Calculated properties

Formula; Symmetry; Case; lab value; Method; Remark; Result
Al₄Ca₃Sn₂; P6̄2m; -; -; HISS; doubtful; DOS within ~0.2 eV of EF 0.253 states/eV per atom
Hf₄S₆Se₄V; P3m1; -; -; rVV10; -; "DOS within ~0.4 eV of EF 0.235 states/eV per atom; DOS spin polarization near EF 66.84 %; maximum spin magnetic moment on a single atom 1.236 Bohr magnetons"
Sr3P2; P-3m1; -; -; DFT-PBEsol; without LO-TO splitting; highest Γ-point phonon frequency 226 cm⁻¹
defect chalcopyrite zinc selenogallate; I4̄; -; -; DFT-PBEsol; -; "elastic modulus C44 36.36 GPa; maximum phonon frequency at Γ (simulation cell) 253.8 cm⁻¹; ν_VRH 0.245; vL (polycrystal) 3.853 km s⁻¹; transverse sound velocity vt of the polycrystalline aggregate 2.238 km s⁻¹; elastic-constant Debye temperature TD 258.0 K"
NiSn₂; Fm3̄m; -; -; HISS; doubtful; "DOS within ~0.2 eV of EF 0.280 states/eV per atom; average vF 11.34 10⁵ m/s"
LaO₂; Amm2; -; -; DFT-PBEsol; -; energy difference ΔE with respect to the Immm phase -8.42 meV atom⁻¹
S₃SeTaW; P3m1; -; -; r2SCAN+D3(BJ); -; "ρ 7.732 g/cm³; mean NN distance 2.455 angstrom; unit-cell edge length a 3.273 angstrom; lattice parameter c 12.49 angstrom; ⟨dNN⟩ (W site, 6-fold coordination) 2.429 angstrom"
LaSiZn; P6₃/mmc; -; -; DFT-PBEsol; -; bulk modulus K 84 GPa
C₂N₂TaZr₃; P6̄m2; -; -; PET-OMat-S (machine-learned potential); -; ΔEf -1.2 eV per atom
CdMgS₃TeZn₂; Cm; -; -; DFT-r2SCAN; -; "ρ 4.266 g/cm³; mean NN distance 2.415 angstrom; unit-cell edge length a 13.38 angstrom; unit cell dimension b 4.083 angstrom; lattice parameter c 7.092 angstrom; β (conventional cell) 99.21 degrees"
Cs₄CuO₂RbSe; P4/mmm; -; -; r2SCAN+D4; -; average electron effective mass 0.54 mₑ
manganese fluorotitanate; Fm3̄m; -; -; TPSS; -; total magnetic moment per atom 0.6 μ_B/atom
Cs₄F₅In; I4; -; -; optB88-vdW; -; theoretical minimum direct band gap 3.948 eV
Ga₂PtRh₃; P2/m; -; -; PBEsol+SOC; -; DOS within ~0.2 eV of EF 0.701 states/eV per atom
LaSbO4; I41/a; -; -; r2SCAN+D3(BJ)-ATM; without LO-TO splitting; highest Γ-point phonon frequency 742 cm⁻¹
HfO₆Sc₂Sr; P3̄m1; -; -; DFT-HSE06; -; theoretical minimum direct band gap 4.872 eV
AlInS₃; Cmc2₁; -; -; HSE06+D3(BJ); -; minimum optical phonon frequency ω_min at the Γ point (imaginary modes negative) 47.44 cm⁻¹
columbium carbide; Cmcm; -; -; DFT-PBEsol; without LO-TO splitting; highest Γ-point phonon frequency 593 cm⁻¹
Au; R-3m; -; -; r2SCAN+SOC; -; "DOS within ~0.2 eV of EF 0.294 states/eV per atom; average vF 12.88 10⁵ m/s"
Cu₄HfPt; F4̄3m; -; -; PET-OMat-S (machine-learned potential); -; volume per atom 14 Å³ per atom
HfN₄Ta₄Zr₃; I4mm; -; -; DFT-r2SCAN; -; volume per atom 14 Å³ per atom
HfSc₂Te₄; Cmmm; -; -; DFT-HSE06; -; volume per atom 28 Å³ per atom
Al₅Hf; Cmmm; -; -; vdW-DF-cx; -; DOS within ~0.2 eV of EF 0.529 states/eV per atom
ScW; P4/nmm; -; -; DFT-PBEsol; -; "minimum optical phonon frequency ω_min at the Γ point (imaginary modes negative) 112.6 cm⁻¹; 300 K lattice-scattering resistivity in the basal plane 15.48 μΩ cm; c-axis ρe-ph at 300 K 37.35 μΩ cm; electron-phonon mass enhancement parameter λ 0.234; average distance an electron travels between collisions at 300 K 8.455 nm"
Mg₃O₅Sr₂; Immm; uniaxial ε_[001] = +1.6%, ε⊥ = 0; -; DFT-r2SCAN; -; "mean NN distance 2.160 angstrom; shortest bond length from Sr to its first coordination sphere 2.647 angstrom; longest Sr–X distance (X = first-shell neighbor) 2.754 angstrom"
Al₂CaSi₂; P4/nmm; in the unit cell of CaGa₂Al₂; unstrained Al2CaSi2 (Al2CaSi2 type, P-3m1): band gap = 0 eV (a metal, no gap); DFT-HSE06; -; theoretical band-gap energy 0.0 eV
MoSe₃TeZr; P3m1; -; -; DFT-HSE06; doubtful: it includes the strain energy of another functional's geometry; ΔEf -0.8 eV per atom
Cu₂In₂YZr; P6̄m2; -; -; DFT-r2SCAN; -; "ρ 7.281 g/cm³; mean NN distance 2.729 angstrom; unit-cell edge length a 4.464 angstrom; lattice parameter c 7.096 angstrom; ⟨dNN⟩ (In site, 3-fold coordination) 2.620 angstrom"
MnV₃; P4/mmm; -; -; DFT-r2SCAN; -; volume per atom 12 Å³ per atom
GaOSc₃; Pm3̄m; in the unit cell of Sc₃AlO; -; DFT-r2SCAN; -; minimum optical phonon frequency ω_min at the Γ point (imaginary modes negative) 136.1 cm⁻¹
AsBaIrO₆; P312; -; -; MACE-MPA-0+D3(BJ) (machine-learned potential); -; "isotropic shear modulus μ (Hill approximation) 34.79 GPa; E_Hill 93.12 GPa; elastic modulus C11 175.9 GPa; elastic modulus C12 94.72 GPa; elastic modulus C13 59.24 GPa; elastic modulus C33 118.2 GPa"
Ag₂CaSi₂; I4/mmm; -; -; TM; -; DOS within ~0.2 eV of EF 0.278 states/eV per atom